DFT results

MoCo (Pnma) was studied in GGA-PBEsol, where its ΔHf equals 0.1 eV atom⁻¹.

Within AM05, Ti2CrAg (P4/mmm, tetragonal) (with the lattice vectors of Zr2CrAg) is found to have a computed bandgap energy of 0.0 eV.

Within HISS, Sn2ZrSSe5 (P3m1) is found to have a computed bandgap energy of 1.5 eV.

InMoW2Se3 (P21/m, monoclinic) was studied in HSE06, where its computed bandgap energy equals 0.0 eV.

C28H14O6 (P21/c, monoclinic) was studied in r2SCAN+D3(BJ) (remark: doubtful: it includes the strain energy of another functional's geometry), where its ΔHf equals -0.2 eV atom⁻¹.

Ni2AgSn6 (C2/m, monoclinic) (-0.75% equibiaxial strain in (001)) was studied in PET-MAD-S 1.6 (machine-learned potential), where its volume per atom equals 21 Å^3/atom.

Pd2Pb (P63/mmc) was studied in AM05, where its computed bandgap energy equals 0.0 eV.

Within r²SCAN, ordered V3Ge0.5Si0.5 (Pm-3, cubic) (pressurized to 6 GPa) is found to have a power reflection coefficient at 589 nm of 60.27 % and a refractive index at a wavelength of 193 nm of 1.787.

Within vdW-DF, ordered Ca2Cu4Si0.5Ge0.5As3 (I-42m, tetragonal) is found to have a DOS within ~0.4 eV of EF of 0.278 states/eV per atom.

Within N12, FeB-type TiSi (Pnma, orthorhombic) (under +2.4% shear between [001] and [100]) is found to have a DOS within ~0.2 eV of EF of 0.328 states/eV per atom, an E_strain of 2.789 meV atom⁻¹ and a shear stress τ of 2.597 GPa.

CsFeO6I (P312, trigonal) (pressurized to 5 GPa) was studied in PBEsol+U, where its maximum local spin moment equals 3.505 Bohr magnetons.

Within r2SCAN+D3(BJ), Nb3Se2 (I4/mmm, tetragonal) is found to have a ΔHf of -0.7 eV atom⁻¹.

Sc3MoHf3N8 (R-3m) was studied in MACE-MPA-0 (machine-learned potential), where its min. optical phonon freq. at Γ (imag. as negative) equals 82.75 cm^-1.

Within PET-MAD-S 1.6 (machine-learned potential), Ge4SOTe2 (Fmm2, orthorhombic) (remark: without LO-TO splitting) is found to have a highest-frequency Γ mode without LO–TO splitting of 571 cm^-1.

MnGa2S4 (P-3m1, trigonal) was studied in rVV10+SOC (remark: not the ground state), where its DOS within ~0.2 eV of EF equals 0.180 states/eV per atom, its maximum local spin moment equals 4.227 Bohr magnetons and its max. abs. orbital moment on a single atom equals 0.004 Bohr magnetons.

Bi4As2S3 (P-3m1, trigonal) was studied in rVV10, where its min. optical phonon freq. at Γ (imag. as negative) equals -30.97 cm^-1.

MnFe6Co (P4/mmm) was studied in MEAM (force field), where its bulk modulus B equals 179 GPa.

Within LDA (VWN), Y2SSe2 (R3m) is found to have a CBM effective mass of 0.69 m0.

Within HSE06+D3, C14H24Ge2 (C2/m, monoclinic) is found to have a computed minimum direct band gap of 5.821 eV and a harmonic average of the effective mass of holes over crystal directions of 2.792 m0.

ordered Ba1.5Sr0.5MgSi2O7 (Cm, monoclinic) (uniaxial ε_[010] = +3%, ε⊥ = 0) was studied in PET-OMAD-S (machine-learned potential), where its E_strain equals 6.082 meV atom⁻¹ and its uniaxial stress σ (positive in tension) equals 4.365 GPa.

W2HfS2Se4 (P3m1) was studied in LDA, where its DOS within ~0.2 eV of EF equals 0.140 states/eV per atom.

Within LDA, Ti5Mo (P-3m1) is found to have a DOS within ~0.2 eV of EF of 1.702 states/eV per atom.

Within SOGGA, LiAg2BiSe4 (I-4, tetragonal) is found to have a DOS within ~0.2 eV of EF of 0.367 states/eV per atom.

ordered Ca3Sn0.5Si0.5O (P4/mmm, tetragonal) was studied in r2SCANh, where its computed minimum direct band gap equals 0.557 eV.

Within HISS, Lu2NBi (P4/nmm) (at 2 GPa) is found to have a volume per atom of 21 Å^3/atom.

In the lab, La (dhcp, P63/mmc) shows a Young's modulus of 38 GPa. In the lab, La (α, hexagonal, P63/mmc) shows a shear modulus of 15 GPa. Within HSE06, hexagonal close-packed La is found to have a DOS within ~0.2 eV of EF of 1.508 states/eV per atom, an average Fermi velocity of 3.251 10⁵ m/s, a Hill shear modulus of 11.24 GPa, a polycrystalline Young's modulus (Hill) of 29.38 GPa, a C11 of 42.06 GPa and a C12 of 14.66 GPa.

Zr2SiC (P63/mmc) was studied in rVV10, where its DOS within ~0.2 eV of EF equals 0.373 states/eV per atom.

Within LDA, Rh4NiCu5 (P3m1, trigonal) (+1% equibiaxial strain in (0001)) is found to have a DOS within ~0.2 eV of EF of 1.095 states/eV per atom, a spin polarization near the Fermi level of -11.45 % and a maximum local spin moment of 0.553 Bohr magnetons.

Mg4RhCu2Ag (R-3m, rhombohedral) was studied in SCAN+rVV10 (remark: doubtful: it includes the strain energy of another functional's geometry), where its ΔHf equals -0.3 eV atom⁻¹.

Within r²SCAN, ordered Co3Al0.5Ga0.5 (P4/mmm, tetragonal) (-0.75% equibiaxial strain in (110)) is found to have a computed bandgap energy of 0.0 eV.

Within r2SCAN+D3(BJ), BaPbBr (R-3m, rhombohedral) is found to have a volume per atom of 37 Å^3/atom.

Rb2NbSeCl5 (I4mm) was studied in GGA-PBEsol, where its volume per atom equals 28 Å^3/atom.